Within MGGAC, a B-for-C substitution (BC) (site 1 of 2) in Si7C (Cm, No. 8) (25% B) is found to have a density of states within about 0.4 eV of the Fermi level of 0.104 states/eV per atom.
CoCu3Au4In4 (P2/m) was studied in r2SCAN meta-GGA, where its density of states within about 0.4 eV of the Fermi level equals 0.374 states/eV per atom and its energy of mixing from CuAuIn and CoAuIn in the Imma structure equals 7.480 meV/atom.
YNiAlGa (Cmc21, No. 36) was studied in HSE06 hybrid DFT, where its density of states within about 0.4 eV of the Fermi level equals 0.340 states/eV per atom and its energy of mixing from YNiGa2 and YNiAl2 in the Cmcm structure equals -1.430 meV/atom.
Within HSE06+D3(BJ), a neutral native S interstitial (S_i) in PVS4 (P-1, No. 2) (36-atom cell) is found to have a density of states within about 0.4 eV of the Fermi level of 0.091 states/eV per atom, a spin polarisation near the Fermi level of -4.23 %, a net spin moment of the cell of 0.201 μB and a largest spin moment on one atom of 1.842 μB.
Within r2SCAN meta-GGA, Hf substituting for Nb (site 2 of 2) in Ti2WNb2C5 (R3m) (1 in 8) (remark: doubtful: the cells may differ in a second way, such as a distortion that only some of them made, so their differences needn't come from the stated change) is found to have a density of states within about 0.4 eV of the Fermi level of 0.283 states/eV per atom.
La substituting for Y in YRh2PtB (P2/m) (1 in 6) was studied in GAM, where its density of states within about 0.4 eV of the Fermi level equals 0.133 states/eV per atom.
Within DFT (PBEsol), neutral interstitial He (He_i) in BaAu12 (C2/m, No. 12) (26-atom cell) is found to have a density of states within about 0.4 eV of the Fermi level of 0.247 states/eV per atom.
Within HSE06 hybrid DFT, a W-for-Ti substitution (WTi) in TiMo5Pt2 (P-4m2, No. 115) (1 in 4) is found to have a density of states within about 0.4 eV of the Fermi level of 0.774 states/eV per atom.
Within DFT (PBEsol), NbCo7 (Fm-3m, No. 225) is found to have a density of states within about 0.4 eV of the Fermi level of 1.216 states/eV per atom, a spin polarisation near the Fermi level of -37.36 % and a largest spin moment on one atom of 1.727 μB.
HfZrIrNi (F-43m, No. 216) was studied in HSE06 hybrid DFT, where its density of states within about 0.4 eV of the Fermi level equals 0.623 states/eV per atom.
Within AM05, Ge substituting for Al (next to 6 Ag and 4 Al) in YAg7Al5 (C2) (1 in 10) is found to have a density of states within about 0.4 eV of the Fermi level of 0.304 states/eV per atom.
A Mg-for-Ti substitution (MgTi) in Ti2NbTa2C5 (R-3m, No. 166) (1 in 8) was studied in r2SCAN meta-GGA, where its density of states within about 0.4 eV of the Fermi level equals 0.262 states/eV per atom.
Within DFT (PBEsol), Sb substituting for As in Hf4C2AsS (P-6m2) (1 in 4) is found to have a density of states within about 0.4 eV of the Fermi level of 0.340 states/eV per atom.
A Ga-for-Si substitution (GaSi) (next to 2 Nb, 9 Si and 3 Ta) in TaNb2Si6 (C222, No. 21) (1 in 24) was studied in r2SCAN meta-GGA, where its density of states within about 0.4 eV of the Fermi level equals 0.294 states/eV per atom.
Within DFT (PBEsol), a neutral missing Si atom (VSi) (5-fold site) in MgNiSi3 (I4mm, No. 107) (25-atom cell) is found to have a density of states within about 0.4 eV of the Fermi level of 0.387 states/eV per atom.
Hf2NbAl (P4/mmm, No. 123) was studied in HSE06 hybrid DFT, where its density of states within about 0.4 eV of the Fermi level equals 0.824 states/eV per atom.
A Cd-for-Fe substitution (CdFe) in MgFeC2O6 (R-3, No. 148) (1 in 4) was studied in MS1, where its density of states within about 0.4 eV of the Fermi level equals 0.004 states/eV per atom, its net spin moment of the cell equals 12 μB and its largest spin moment on one atom equals 3.690 μB.
Within DFT (PBEsol), an As-for-Ge substitution (AsGe) (next to 2 Ge, 4 Hf and 3 Zr) in HfZrGe2 (Pmc21, No. 26) (1 in 16) is found to have a density of states within about 0.4 eV of the Fermi level of 0.324 states/eV per atom.
An Ag-for-Au substitution (AgAu) (14-fold site) in Mg4Au3As (R-3m, No. 166) (1 in 12) was studied in r2SCAN meta-GGA, where its density of states within about 0.4 eV of the Fermi level equals 0.260 states/eV per atom.
FeRuCo8Cu6 (Fmmm, No. 69) was studied in SOGGA, where its density of states within about 0.4 eV of the Fermi level equals 1.090 states/eV per atom, its spin polarisation near the Fermi level equals -51.99 % and its largest spin moment on one atom equals 2.720 μB.
VMo2S4 (P-1) was studied in r2SCAN meta-GGA, where its density of states within about 0.4 eV of the Fermi level equals 0.366 states/eV per atom and its largest spin moment on one atom equals 2.024 μB.
Hg substituting for Al in Ti3Co4Al (P4/mmm) (1 in 4) was studied in DFT (PBEsol), where its density of states within about 0.4 eV of the Fermi level equals 0.877 states/eV per atom, its spin polarisation near the Fermi level equals 14.60 % and its largest spin moment on one atom equals 0.602 μB.
Within DFT (PBEsol), a neutral Ge vacancy (site 3 of 3) in SrNiGe2 (P2/m) (32-atom cell) is found to have a density of states within about 0.4 eV of the Fermi level of 0.525 states/eV per atom.
A Cd-for-In substitution (CdIn) in Ti2InN (P63/mmc, No. 194) (1 in 8) was studied in HSE06 hybrid DFT, where its density of states within about 0.4 eV of the Fermi level equals 0.398 states/eV per atom.